Calculated properties

crystal & space group & case & method & remark & result \\
\hline
Zn$_2$RhSc & I4/mmm & - & WC & - & density of states within about 0.2 eV of the Fermi level 0.324 states/eV per atom; mean Fermi velocity 6.773 10⁵ m/s \\
nickel monosilicide (NiSi) & P2$_1$3 & in the unit cell of NiGe & PBEsol & doubtful: the average over energy may be far from the value at the Fermi level itself, and can even change the other way & density of states within about 0.2 eV of the Fermi level 0.402 states/eV per atom \\
Cu3BiS4 & P-43m & - & PBEsol & - & density of states within about 0.2 eV of the Fermi level 0.601 states/eV per atom; shear modulus (Hill average) 16.20 GPa; Young's modulus (Hill average) 45.50 GPa; elastic constant C11 97.79 GPa; elastic constant C12 69.67 GPa; elastic constant C44 17.81 GPa \\
Y4P3Se & I4/mmm & - & optB86b-vdW & - & density of states within about 0.2 eV of the Fermi level 0.212 states/eV per atom \\
Sn3Si4C3 & R3m & +1% biaxial strain in the (0001) plane & r2SCAN+SOC & doubtful & density of states within about 0.2 eV of the Fermi level 0.131 states/eV per atom; energy relative to the unstrained cell 1.769 meV/atom \\
PtRhMo$_2$ & Pmmm & - & r2SCAN & - & density of states within about 0.2 eV of the Fermi level 0.681 states/eV per atom; mean Fermi velocity 4.526 10⁵ m/s \\
Ti$_2$Hf$_2$CN$_3$ & Pmmm & - & LAK & - & density of states within about 0.2 eV of the Fermi level 0.334 states/eV per atom \\
SnTaTiSe$_6$ & P3m1 & in the unit cell of HfTaSnSe$_6$ & vdW-DF-cx & - & density of states within about 0.2 eV of the Fermi level 0.374 states/eV per atom \\
WVNb & P$\bar{3}$m1 & +3.6% [0001]/[1$\bar{1}$00] shear strain & r2SCAN & - & density of states within about 0.2 eV of the Fermi level 1.085 states/eV per atom; energy relative to the unstrained cell 3.138 meV/atom; shear stress 1.977 GPa \\
ZrLiAg & P4/nmm & - & LDA & - & density of states within about 0.2 eV of the Fermi level 0.471 states/eV per atom \\
Y2NiZnSi2 & Pmm2 & - & PBEsol & - & density of states within about 0.2 eV of the Fermi level 0.644 states/eV per atom; shear modulus (Hill average) 53.33 GPa; Young's modulus (Hill average) 135.7 GPa; Poisson's ratio (Hill average) 0.272; longitudinal speed of sound in a polycrystal 5.620 km/s; transverse speed of sound in a polycrystal 3.146 km/s \\
SnAu$_4$Pd & C2/m & (010) biaxial strain, ε = +2.25% & PBEsol & - & density of states within about 0.2 eV of the Fermi level 0.348 states/eV per atom; energy relative to the unstrained cell 4.467 meV/atom; mean in-plane stress, positive in tension 1.667 GPa \\
In5PBi2Sb2 & R3m & on the lattice of Ga5PBi2Sb2 & MS-B86bl & - & density of states within about 0.2 eV of the Fermi level 0.051 states/eV per atom \\
WTi$_3$ & Pm$\bar{3}$n & - & BLYP & - & density of states within about 0.2 eV of the Fermi level 2.120 states/eV per atom \\
CoFe$_2$Ge & P4/mmm & - & BEEF-vdW & - & density of states within about 0.2 eV of the Fermi level 0.877 states/eV per atom; mean Fermi velocity 2.073 10⁵ m/s; spin polarisation near the Fermi level -65.54 %; shear modulus (Hill average) 35.45 GPa; Young's modulus (Hill average) 99.73 GPa; elastic constant C11 205.5 GPa \\
AgPdNb$_4$ & Cmmm & - & HISS+SOC & - & density of states within about 0.2 eV of the Fermi level 0.493 states/eV per atom \\
D022 Pd$_3$V & I4/mmm & (001) biaxial strain, ε = +2% & optB88-vdW & - & density of states within about 0.2 eV of the Fermi level 0.886 states/eV per atom; mean Fermi velocity 2.784 10⁵ m/s; spin polarisation near the Fermi level 39.99 %; largest spin moment on one atom 0.688 μB \\
Cu$_4$CaAs$_2$ & R$\bar{3}$m & +6.75% [0001]/[1$\bar{1}$00] shear strain & LDA & - & density of states within about 0.2 eV of the Fermi level 0.203 states/eV per atom; energy relative to the unstrained cell 6.123 meV/atom; shear stress 1.896 GPa \\
Zn$_3$NiSc$_2$ & R$\bar{3}$m & - & HSE06 & - & density of states within about 0.2 eV of the Fermi level 0.457 states/eV per atom \\
IrRuMoO$_6$ & P3m1 & (0001) biaxial strain, ε = +1% & LDA & - & density of states within about 0.2 eV of the Fermi level 0.300 states/eV per atom; spin polarisation near the Fermi level -9.22 %; largest spin moment on one atom 1.498 μB \\
AlPdRh$_2$ & P4/mmm & - & MS2 & - & density of states within about 0.2 eV of the Fermi level 0.678 states/eV per atom; mean Fermi velocity 4.746 10⁵ m/s \\
V$_3$TaCN & Cm & - & HSE06 & doubtful: the cells may differ in a second way, such as a distortion that only some of them made, so their differences needn't come from the stated change & density of states within about 0.2 eV of the Fermi level 0.449 states/eV per atom \\
NiCuBa$_2$Ge$_6$ & Amm2 & 8 GPa & PBEsol & - & density of states within about 0.2 eV of the Fermi level 0.302 states/eV per atom \\
InAu$_3$ & Pmmn & (001) biaxial strain, ε = +1.5% & r2SCAN & - & density of states within about 0.2 eV of the Fermi level 0.310 states/eV per atom; mean in-plane stress, positive in tension 1.409 GPa \\